| formula | case | functional | remark | result |
|---|---|---|---|---|
| amorphous InGaZnO4 (cooled at 3 K/ps) | In atom (neighbours O at 2.09, 2.20, 2.25, 2.28 and 2.28 Å; nearest metal Ga at 3.07 Å; 2.06 Å from the defect) with the most spin in its sphere at an O vacancy (charge +1; the missing O was bonded to 3 In and 1 Zn; nearest metals In at 2.1 Å, Zn at 2.2 Å, In at 2.6 Å, In at 3.1 Å and In at 3.3 Å) | LAK on r2SCAN geometries | a learned potential made the glass; it may ionize in a larger cell; this form is never the stable one in HSE06 | s-orbital spin population in the atom's PAW sphere 0.093 electrons; p contribution to the atom's net spin in its projector augmented-wave (PAW) sphere 0.039 electrons; local d spin magnetization in the PAW sphere 0.001 electrons |
| amorphous In-Ga-Zn oxide (In:Ga:Zn = 1:1:2) | In atom (neighbours O at 2.08, 2.12, 2.12, 2.14 and 2.57 Å; nearest metal Zn at 3.08 Å; 4.21 Å from the defect) at an O vacancy (charge +1; the missing O was bonded to 1 In, 1 Ga and 2 Zn; nearest metals Zn at 1.7 Å, Zn at 2.0 Å, In at 2.3 Å, Ga at 2.9 Å and Ga at 3.7 Å) | LAK on r2SCAN geometries | a learned potential made the glass; this form is never the stable one in HSE06 | s-orbital spin population in the atom's PAW sphere 0.002 electrons; p contribution to the atom's net spin in its projector augmented-wave (PAW) sphere 0.001 electrons; local d spin magnetization in the PAW sphere 0.000 electrons |
| amorphous In-Ga-Zn oxide (In:Ga:Zn = 2:1:1) | In atom (neighbours O at 2.06, 2.15, 2.18, 2.20 and 2.28 Å; nearest metal In at 3.32 Å; 4.73 Å from the defect) at an O vacancy (charge +1; the missing O was bonded to 2 In and 2 Zn; nearest metals Zn at 1.8 Å, Zn at 1.9 Å, In at 2.0 Å, In at 2.4 Å and Ga at 3.7 Å) | LAK on r2SCAN geometries | a learned potential made the glass; it may ionize in a larger cell; this form is never the stable one in HSE06 | s-orbital spin population in the atom's PAW sphere 0.006 electrons; p contribution to the atom's net spin in its projector augmented-wave (PAW) sphere 0.001 electrons; local d spin magnetization in the PAW sphere 0.000 electrons |
| amorphous phase of In-Ga-Zn-O with 1:2:1 cation stoichiometry | In atom (neighbours O at 2.05, 2.07, 2.21 and 2.46 Å; nearest metal Ga at 3.00 Å; 3.46 Å from the defect) with the most spin in its sphere at an O vacancy holding one H (charge 0; as H on metal; the missing O was bonded to 1 In and 2 Ga; nearest metals Ga at 1.9 Å, Ga at 1.9 Å, Zn at 3.0 Å, Ga at 3.1 Å and Ga at 3.2 Å) | HSE06 on r2SCAN geometries | a learned potential made the glass; this form is never the stable one in HSE06 | s-orbital spin population in the atom's PAW sphere 0.192 electrons; p contribution to the atom's net spin in its projector augmented-wave (PAW) sphere 0.083 electrons; local d spin magnetization in the PAW sphere 0.001 electrons |
| non-crystalline Ga-Zn oxide of metal composition Ga:Zn = 2:1 | H atom (neighbours Ga at 1.56 Å (which has 3 O), Zn at 1.95 Å (4 O); nearest O at 2.40 and 2.62 Å) at an O vacancy holding one H (charge 0; as H on metal; the missing O was bonded to 2 Ga and 1 Zn; nearest metals Zn at 1.6 Å, Ga at 1.9 Å, Ga at 2.2 Å, Zn at 3.3 Å and Zn at 3.6 Å) | HSE06 on r2SCAN geometries | a learned potential made the glass; this form is never the stable one in HSE06 | s-orbital spin population in the atom's PAW sphere 0.001 electrons |
| non-crystalline In-Ga oxide of metal composition In:Ga = 1:5 | In atom (neighbours O at 2.07, 2.10, 2.14 and 2.18 Å; nearest metal Ga at 2.90 Å; 3.94 Å from the defect) with the most spin in its sphere at an O vacancy holding one H (charge 0; as H on metal; the missing O was bonded to 1 In and 2 Ga; nearest metals Ga at 1.8 Å, In at 2.1 Å, Ga at 2.7 Å, Ga at 3.5 Å and Ga at 3.6 Å) | HSE06 on r2SCAN geometries | a learned potential made the glass; it may ionize in a larger cell; this form is never the stable one in HSE06 | s-orbital spin population in the atom's PAW sphere 0.195 electrons; p contribution to the atom's net spin in its projector augmented-wave (PAW) sphere 0.055 electrons; local d spin magnetization in the PAW sphere 0.006 electrons |
| non-crystalline Ga-Zn oxide of metal composition Ga:Zn = 5:1 | Zn atom (neighbours O at 1.96, 1.96, 2.02 and 2.11 Å; nearest metal Ga at 2.88 Å; 4.61 Å from the defect) at an O vacancy (charge +1; the missing O was bonded to 2 Ga and 1 Zn; nearest metals Ga at 1.5 Å, Zn at 2.3 Å, Ga at 2.4 Å, Ga at 3.0 Å and Zn at 3.5 Å) | LAK on r2SCAN geometries | a learned potential made the glass; this form is never the stable one in HSE06 | s-orbital spin population in the atom's PAW sphere 0.002 electrons; p contribution to the atom's net spin in its projector augmented-wave (PAW) sphere 0.001 electrons; local d spin magnetization in the PAW sphere 0.003 electrons |
| amorphous In-Ga-Zn oxide (In:Ga:Zn = 5:1:3) | Ga atom (neighbours O at 1.79, 1.84 and 1.84 Å; nearest metal In at 3.01 Å; 2.13 Å from the defect) with the most spin in its sphere at an O vacancy (charge +1; the missing O was bonded to 2 In, 1 Ga and 1 Zn; nearest metals Ga at 2.1 Å, In at 2.2 Å, In at 2.5 Å, Zn at 2.5 Å and In at 3.5 Å) | LAK on r2SCAN geometries | a learned potential made the glass; the structure isn't a minimum in HSE06; it may ionize in a larger cell; this form is never the stable one in HSE06 | s-orbital spin population in the atom's PAW sphere 0.030 electrons; p contribution to the atom's net spin in its projector augmented-wave (PAW) sphere 0.042 electrons; local d spin magnetization in the PAW sphere 0.012 electrons |
| non-crystalline In-Ga oxide of metal composition In:Ga = 1:2 | H atom (neighbours Ga at 1.58 Å (which has 3 O); nearest O at 2.69 and 2.75 Å) at an O vacancy holding one H (charge 0; as H on metal; the missing O was bonded to 2 Ga; nearest metals Ga at 1.6 Å, Ga at 1.9 Å, Ga at 2.6 Å, In at 3.2 Å and Ga at 3.5 Å) | HSE06 on r2SCAN geometries | a learned potential made the glass; it may ionize in a larger cell; this form is never the stable one in HSE06 | s-orbital spin population in the atom's PAW sphere 0.039 electrons |
| non-crystalline Ga-Zn oxide of metal composition Ga:Zn = 1:1 | Ga atom (neighbours O at 1.81, 1.83, 1.85 and 1.86 Å; nearest metal Zn at 3.05 Å; 4.11 Å from the defect) at an O vacancy (charge +1; the missing O was bonded to 2 Ga and 1 Zn; nearest metals Ga at 1.9 Å, Zn at 2.2 Å, Ga at 2.9 Å, Ga at 3.0 Å and Ga at 3.6 Å) | LAK on r2SCAN geometries | a learned potential made the glass; this form is never the stable one in HSE06 | s-orbital spin population in the atom's PAW sphere -0.002 electrons; p contribution to the atom's net spin in its projector augmented-wave (PAW) sphere -0.002 electrons; local d spin magnetization in the PAW sphere 0.001 electrons |
| non-crystalline Ga-Zn oxide of metal composition Ga:Zn = 1:2 | Zn atom (neighbours O at 1.87, 1.89 and 1.97 Å; nearest metal Zn at 2.87 Å; 1.81 Å from the defect) at an O vacancy (charge +1; the missing O was bonded to 1 Ga and 3 Zn; nearest metals Ga at 1.7 Å, Zn at 1.8 Å, Zn at 2.6 Å, Zn at 2.6 Å and Zn at 3.5 Å) | LAK on r2SCAN geometries | a learned potential made the glass; this form is never the stable one in HSE06 | s-orbital spin population in the atom's PAW sphere 0.007 electrons; p contribution to the atom's net spin in its projector augmented-wave (PAW) sphere 0.026 electrons; local d spin magnetization in the PAW sphere 0.021 electrons |
| amorphous phase of In-Ga-Zn-O with 1:3:2 cation stoichiometry | Zn atom (neighbours O at 1.90, 1.94, 2.02 and 2.15 Å; nearest metal Zn at 2.78 Å; 1.58 Å from the defect) at an O vacancy (charge +1; the missing O was bonded to 2 Ga and 2 Zn; nearest metals Zn at 1.6 Å, Ga at 1.8 Å, Ga at 2.3 Å, Zn at 2.4 Å and Ga at 3.4 Å) | HSE06 on r2SCAN geometries | a learned potential made the glass; this form is never the stable one in HSE06 | s-orbital spin population in the atom's PAW sphere 0.013 electrons; p contribution to the atom's net spin in its projector augmented-wave (PAW) sphere 0.018 electrons; local d spin magnetization in the PAW sphere 0.013 electrons |
| non-crystalline In-Zn oxide of metal composition In:Zn = 1:1 | In atom (neighbours O at 2.04, 2.13, 2.16, 2.25 and 2.33 Å; nearest metal Zn at 3.01 Å; 5.35 Å from the defect) at an O vacancy (charge +1; the missing O was bonded to 2 In and 1 Zn; nearest metals In at 2.0 Å, Zn at 2.1 Å, In at 2.3 Å, In at 3.1 Å and Zn at 3.8 Å) | r2SCAN | a learned potential made the glass; it may ionize in a larger cell; this form is never the stable one in HSE06 | s-orbital spin population in the atom's PAW sphere 0.002 electrons; p contribution to the atom's net spin in its projector augmented-wave (PAW) sphere 0.001 electrons; local d spin magnetization in the PAW sphere 0.000 electrons |
| Ga2O3 (amorphous) | O atom (neighbours Ga at 1.86 Å (which has 4 O), Ga at 1.87 Å (3 O), Ga at 1.91 Å (4 O); 3.36 Å from the defect) at an O vacancy holding one H (charge 0; as H on metal; the missing O was bonded to 3 Ga; nearest metals Ga at 1.7 Å, Ga at 2.0 Å, Ga at 2.2 Å, Ga at 3.0 Å and Ga at 3.4 Å) | r2SCAN | a learned potential made the glass; this form is never the stable one in HSE06 | s-orbital spin population in the atom's PAW sphere 0.008 electrons; p contribution to the atom's net spin in its projector augmented-wave (PAW) sphere 0.060 electrons |
| non-crystalline In-Zn oxide of metal composition In:Zn = 1:3 | O atom (neighbours Zn at 1.90 Å (which has 3 O), Zn at 1.93 Å (4 O), Zn at 2.01 Å (4 O), In at 2.16 Å (6 O); 3.43 Å from the defect) at an O vacancy (charge +1; the missing O was bonded to 1 In and 3 Zn; nearest metals Zn at 2.0 Å, Zn at 2.2 Å, In at 2.4 Å, Zn at 2.8 Å and Zn at 3.4 Å) | HSE06 on r2SCAN geometries | a learned potential made the glass; it may ionize in a larger cell; this form is never the stable one in HSE06 | s-orbital spin population in the atom's PAW sphere 0.006 electrons; p contribution to the atom's net spin in its projector augmented-wave (PAW) sphere 0.046 electrons |
| amorphous In-Ga-Zn oxide (In:Ga:Zn = 1:3:6) | Zn atom (neighbours O at 2.00, 2.02, 2.03, 2.10 and 2.29 Å; H at 1.79 Å; nearest metal Ga at 2.87 Å; 1.79 Å from the defect) at interstitial H (charge 0; as H on metal; nearest metals Zn at 1.8 Å, Ga at 2.8 Å, Zn at 2.9 Å, Zn at 3.0 Å and Zn at 3.2 Å) | LAK on r2SCAN geometries | a learned potential made the glass; the structure isn't a minimum in HSE06; this form is never the stable one in HSE06 | s-orbital spin population in the atom's PAW sphere -0.005 electrons; p contribution to the atom's net spin in its projector augmented-wave (PAW) sphere 0.014 electrons; local d spin magnetization in the PAW sphere 0.075 electrons |
| non-crystalline Ga-Zn oxide of metal composition Ga:Zn = 1:5 | H atom (neighbours Zn at 1.68 Å (which has 3 O), Ga at 1.77 Å (3 O); nearest O at 2.54 and 2.74 Å) at an O vacancy holding one H (charge 0; as H on metal; the missing O was bonded to 1 Ga and 3 Zn; nearest metals Ga at 1.6 Å, Zn at 2.0 Å, Zn at 2.1 Å, Zn at 2.8 Å and Ga at 3.2 Å) | LAK on r2SCAN geometries | a learned potential made the glass; this form is never the stable one in HSE06 | s-orbital spin population in the atom's PAW sphere 0.051 electrons |